DFT results

Formula	Space group	Case	Functional	Result
trigonal Nb-Co-Ni-Al compound Nb2Co8NiAl	P3m1	substitutional Fe on the Co site (FeCo) (site 4 of 4), substitution level 1/24	DFT-PBEsol	density of states within about 0.4 eV of the Fermi energy 1.359 states/eV per atom; spin polarization near the Fermi level -11.67 %; M_tot per cell 11.03 μB; largest atomic spin magnetic moment 1.531 μB
tetragonal Nb-Rh-Pt-Pd compound NbRhPtPd	I-4m2	-	DFT-PBEsol	density of states within about 0.4 eV of the Fermi energy 0.695 states/eV per atom